Crystal; Space group; System; Theory; Result
vanadium cobalt silicide (V5CoSi2); P-4m2, tetragonal; -; GGA-PBEsol; density of states within about 0.2 eV of the Fermi level 0.763 states/eV per atom
intermetallic Ta2Ru4CoNi; P4/mmm, tetragonal; -3% strain applied along the [001] axis; GGA-PBEsol; "density of states within about 0.2 eV of the Fermi level 1.046 states/eV per atom; uniaxial stress, positive in tension -5.237 GPa"
intermetallic V3Mo2; R-3m, rhombohedral; -; GGA-PBEsol; "density of states within about 0.2 eV of the Fermi level 0.863 states/eV per atom; shear modulus (Hill average) 75.89 GPa; Young's modulus (Hill average) 205.2 GPa; elastic constant C11 330.4 GPa; elastic constant C12 176.4 GPa; elastic constant C13 193.8 GPa"
intermetallic Co2Cu4Al; C2/m, monoclinic; under biaxial strain of -3% in the (001) plane, other dimensions fixed; GGA-PBEsol; "density of states within about 0.2 eV of the Fermi level 0.640 states/eV per atom; largest spin moment on one atom 0.000 μB; mean in-plane stress, positive in tension -13.40 GPa"
calcium silver germanide (CaAg2Ge2); I4/mmm, tetragonal; (001) plane strained biaxially by +4.5%; GGA-PBEsol; "density of states within about 0.2 eV of the Fermi level 0.307 states/eV per atom; energy relative to the unstrained cell 19.68 meV/atom; mean in-plane stress, positive in tension 3.510 GPa"
scandium silver arsenide (ScAg5As); P4/mmm, tetragonal; (001) plane strained biaxially by +1%; HSE; "density of states within about 0.2 eV of the Fermi level 0.354 states/eV per atom; energy relative to the unstrained cell 0.994 meV/atom; mean in-plane stress, positive in tension 0.807 GPa"
TiWPt2Si4; P2/m; -; GGA-PBEsol; density of states within about 0.2 eV of the Fermi level 0.397 states/eV per atom
intermetallic AuAg4CuSn4; Pm, monoclinic; (100) plane strained biaxially by +1%; GGA-PBEsol; "density of states within about 0.2 eV of the Fermi level 0.317 states/eV per atom; energy relative to the unstrained cell 0.740 meV/atom; mean in-plane stress, positive in tension 0.611 GPa"